First-principles data

1. Cu2SiTe3 [Imm2], (100) surface, 4.2 Å film: vdW-DF3-opt1 electron affinity 4.02 eV
2. Y2Rh3Au [R-3m], neutral Y-on-Au antisite, 24-atom cell: r²SCAN+SOC density of states within about 0.4 eV of the Fermi level 0.723 states/eV per atom
3. Al3PtRu2 [No. 65], Cd at the Al position (Cd_Al) (14-fold site), 1 out of 12: PBEsol substitution energy 2.77 eV
4. GeNi3PtSi3 [No. 146], neutral Ge vacancy defect (v_Ge), 32-atom supercell, referenced to the pure elements: vdW-DF-cx (remark: doubtful: it includes the strain energy of another functional's geometry) formation energy -0.87 eV